We ran DFT (PBE) on Li2RhGa(110) (F-43m) (film 6.3 angstroms in thickness) (remark: doubtful: it includes the strain energy of another functional's geometry) and found that its surface formation energy is 1.03 J/m2.
When SnSiC2 (P-4m2) is calculated with GW (G0W0@PBE), the computed bandgap is 1.55 eV.
We ran DFT (PBE) on SrBaH4(101) (P4/mmm) (film 7.1 angstroms in thickness) and found that its CBM depth below vacuum is 2.26 eV.
When a 2D sheet of Ti2CTe2 (I4/mmm) (3L) is calculated with DFT-LDA, the density of electronic states g(E) within roughly 0.2 eV on either side of the Fermi level is 0.792 states/eV per atom.
We ran r2SCAN+rVV10 on Ta2NbW3 (Pm) (remark: doubtful: it includes the strain energy of another functional's geometry) and found that its E_mix (ref. NbW and TaW, both Amm2) is -10.13 meV/atom.
When the point defect I_Te in Sn4S5Te2Se (Cm) (x_I = 25%) is calculated with r2SCAN+SOC, the density of electronic states g(E) within roughly 0.4 eV on either side of the Fermi level is 0.154 states/eV per atom.
When RuRh (C2) is calculated with DFT (PBEsol), the ΔHf is 0.01 eV/atom.
We ran revPBE on the point defect Tl_Si in SiGe11 (P3m1) (1 out of 4) (remark: doubtful: it includes the strain energy of another functional's geometry) and found that its energy of substitution is 1.18 eV.
We ran PBE+D3(BJ) on NaBiS2(11-20) (R-3m) (film 16.3 angstroms in thickness) and found that its ionization potential is 4.60 eV.
We ran MACE-MPA-0 (machine-learned potential) on monoclinic ZrO2(010) (film 10.5 angstroms in thickness) and found that its surface formation energy is 2.12 J/m2. Experimentally, ZrO2 (monoclinic, P21/c) has a mean surface energy of 1.9 J/m² (surface enthalpy, derived from calorimetric data).
When C49 TiSi2(001) (Cmcm) (film 7.2 angstroms in thickness) is calculated with BLYP, the vacuum work function is 3.88 eV. Measurements on TiSi2 (Fddd) find a work function of 3.95 eV.
When rock-salt PbSe(001) (Fm-3m) (film 6.1 angstroms in thickness) is calculated with DFT (PBE), the CBM depth below vacuum is 3.04 eV. In the lab, PbSe (Fm-3m) shows an electron affinity of 4.2 eV.